Calculated properties

Compound & Symmetry & System & Theory & Density of states within about 0.2 eV of the Fermi level [states/eV per atom] \\
\hline
Co$_{2}$CuSc$_{4}$ & R$\bar{3}$m & - & MS-PBEl & 0.648 \\
tantalum diboride (TaB$_{2}$) & I4$_{1}$/amd & (100) surface, slab thickness = 6.4 Å & PBEsol & 0.225 \\